According to DFT-r2SCAN, ordered Cd0.75Hg0.25S0.25Se0.25Te0.5 (space group Cm, no. 8) has an electron band mass of 0.06 m₀.
According to DFT-HSE06, InNi5 (space group Cmmm, no. 65) (remark: doubtful: it relaxed to a cell whose proportions differ from the given one's by over 8%) has an average volume per atom of 12.6 Å3/atom.
At the MACE-MPA-0 (machine-learned potential) level, K2NiF4-type Ca2O4Si (remark: without LO-TO splitting) shows a highest phonon wavenumber at q = 0 (without LO–TO splitting) of 688 cm⁻¹.
According to PET-OMat-S+D3(BJ) (machine-learned potential), Br6Cs2Pb (space group Fm-3m, no. 225) has an average volume per atom of 36.9 Å3/atom.